Crystal	Symmetry	Case	Functional	Remark	Result
tetragonal CuNi$_5$Sb$_2$	I4/mmm, tetragonal	-	rMS-RPBEl	-	density of states within about 0.2 eV of the Fermi energy 0.909 states/eV per atom
hexagonal Hf$_6$Sn$_2$As	P$\bar{6}$2m, hexagonal	-	r2SCAN+SOC	-	density of states within about 0.2 eV of the Fermi energy 0.382 states/eV per atom
cubic Nb$_6$WSi	Pm$\bar{3}$, cubic	-	BEEF-vdW	-	density of states within about 0.2 eV of the Fermi energy 0.736 states/eV per atom
hexagonal IrCo$_5$	P$\bar{6}$2m, hexagonal	[1$\bar{1}$00]–[0001] shear strain: +1.2%	HSE06	doubtful: the cell isn't fully relaxed	density of states within about 0.2 eV of the Fermi energy 0.321 states/eV per atom; DOS spin polarization near E$_F$ -21.58 %; largest on-site spin moment 2.214 μ_B; elastic strain energy -24.02 meV/atom; shear stress component 0.032 GPa
tetragonal K$_2$IrBr$_5$	P4/mmm, tetragonal	-	r²SCAN	doubtful: the cells may be in different spin or electronic states, so their differences needn't come from the stated change	density of states within about 0.2 eV of the Fermi energy 0.554 states/eV per atom
MoNi3	Pmmn	-	LDA	-	density of states within about 0.2 eV of the Fermi energy 0.784 states/eV per atom
orthorhombic CoNiFeCu	Pmm2, orthorhombic	-	r²SCAN	-	density of states within about 0.2 eV of the Fermi energy 0.657 states/eV per atom; DOS spin polarization near E$_F$ -53.31 %; largest on-site spin moment 2.885 μ_B
Mn5Si2Al	I4/mmm	-	GGA-PBEsol	-	density of states within about 0.2 eV of the Fermi energy 1.113 states/eV per atom; DOS spin polarization near E$_F$ -7.90 %; polycrystalline shear modulus in the Voigt-Reuss-Hill approximation 102.7 GPa; polycrystalline Young's modulus (Hill) 263.5 GPa; C11 366.2 GPa; C12 38.67 GPa
tetragonal AuTlTe$_2$	I$\bar{4}$2d, tetragonal	-	AM05	-	density of states within about 0.2 eV of the Fermi energy 0.142 states/eV per atom
tetragonal TaCoAg$_2$Al$_4$	P4/mmm, tetragonal	-	GGA-PBEsol	-	density of states within about 0.2 eV of the Fermi energy 0.541 states/eV per atom; DOS spin polarization near E$_F$ -31.24 %; largest on-site spin moment 1.206 μ_B; MAE per atom (> 0 for easy axis) -0.060 meV/atom; MAE per unit volume (positive for easy-axis anisotropy) -0.628 MJ/m³; μ$_{orb}$ of the most magnetic element 0.061 μ_B
Fe2PtAu3Ir2	Pmmm	-	optB88-vdW	-	density of states within about 0.2 eV of the Fermi energy 0.967 states/eV per atom; DOS spin polarization near E$_F$ -47.99 %; largest on-site spin moment 3.148 μ_B
Hf4ZnGaN2	P-6m2	-	LDA	-	density of states within about 0.2 eV of the Fermi energy 0.311 states/eV per atom
cubic Laves phase LaNi$_2$	-	-	HSE06	-	density of states within about 0.2 eV of the Fermi energy 0.426 states/eV per atom
A15 Mo3Ge	Pm-3n	-	LDA	-	density of states within about 0.2 eV of the Fermi energy 0.514 states/eV per atom
WC-type ZrTe	-	-	r2SCAN-L	-	density of states within about 0.2 eV of the Fermi energy 0.161 states/eV per atom; average electron speed at the Fermi level 2.600 10⁵ m/s
tetragonal Co$_2$PdSi$_2$	P4/mbm, tetragonal	(100) in-plane biaxial strain of +1.2%	TASK	-	density of states within about 0.2 eV of the Fermi energy 0.498 states/eV per atom
rhombohedral Co$_4$Ga$_3$Ge	R3, rhombohedral	-	WC	-	density of states within about 0.2 eV of the Fermi energy 0.873 states/eV per atom; DOS spin polarization near E$_F$ -19.76 %; largest on-site spin moment 0.559 μ_B
tetragonal Cs$_2$CuF$_4$	I4/mmm, tetragonal	-	vdW-DF	-	density of states within about 0.2 eV of the Fermi energy 0.174 states/eV per atom; DOS spin polarization near E$_F$ -98.86 %; largest on-site spin moment 0.675 μ_B
Ti2CoSb	P21/m	on the lattice of Zr2CoSb	PBEsol+SOC	-	density of states within about 0.2 eV of the Fermi energy 0.930 states/eV per atom
Ti2VS2Se4	P3m1	on the lattice of Nb2VS2Se4	rev-vdW-DF2	-	density of states within about 0.2 eV of the Fermi energy 0.392 states/eV per atom; DOS spin polarization near E$_F$ -38.34 %; largest on-site spin moment 0.730 μ_B
cubic MgTaRu$_2$	Fm$\bar{3}$m, cubic	-	LDA	-	density of states within about 0.2 eV of the Fermi energy 0.708 states/eV per atom; average electron speed at the Fermi level 4.265 10⁵ m/s
cubic NbCo$_2$Ag	Fm$\bar{3}$m, cubic	-	GGA-PBEsol	-	density of states within about 0.2 eV of the Fermi energy 0.442 states/eV per atom; average electron speed at the Fermi level 3.339 10⁵ m/s
tetragonal Ti$_5$WCo$_4$	P4/mmm, tetragonal	pressurized to 10 GPa	LDA	-	density of states within about 0.2 eV of the Fermi energy 1.012 states/eV per atom
rhombohedral ZrCo$_5$Al$_2$	R$\bar{3}$m, rhombohedral	using the VCo$_5$Al$_2$ cell parameters	r²SCAN	doubtful	density of states within about 0.2 eV of the Fermi energy 0.487 states/eV per atom; DOS spin polarization near E$_F$ -24.17 %; largest on-site spin moment 2.124 μ_B
monoclinic InHfTi$_2$N$_4$	P2/m, monoclinic	[001]–[010] shear strain: +4.5%	LDA	-	density of states within about 0.2 eV of the Fermi energy 0.484 states/eV per atom
cubic BiI	Pm$\bar{3}$m, cubic	-	LDA	-	density of states within about 0.2 eV of the Fermi energy 0.777 states/eV per atom; average electron speed at the Fermi level 8.144 10⁵ m/s; total-energy difference E − E_C2/m 383.2 meV/atom
monoclinic ordered MnSi$_{0.5}$Ge$_{0.5}$	P2$_1$, monoclinic	-	HSE06	-	density of states within about 0.2 eV of the Fermi energy 0.300 states/eV per atom; DOS spin polarization near E$_F$ -13.87 %; largest on-site spin moment 2.804 μ_B
Sc3Ni	Cmcm	-1.5% biaxial strain in the (001) plane	r²SCAN	-	density of states within about 0.2 eV of the Fermi energy 1.189 states/eV per atom; elastic strain energy 3.619 meV/atom; mean in-plane stress σ$_∥$ (positive = tensile) -1.801 GPa
A15 Ti$_3$Ir	-	+2% uniaxial deformation along [001]	BLYP	-	density of states within about 0.2 eV of the Fermi energy 1.423 states/eV per atom
orthorhombic Lu$_3$HfN$_4$	Cmmm, orthorhombic	-	GGA-PBEsol	-	density of states within about 0.2 eV of the Fermi energy 0.129 states/eV per atom
tetragonal Sc$_4$ZrN$_5$	I4/m, tetragonal	-	r²SCAN	-	density of states within about 0.2 eV of the Fermi energy 0.142 states/eV per atom
cubic LaO$_2$	Fm$\bar{3}$m, cubic	-	r2SCAN-L	-	density of states within about 0.2 eV of the Fermi energy 1.995 states/eV per atom; average electron speed at the Fermi level 1.522 10⁵ m/s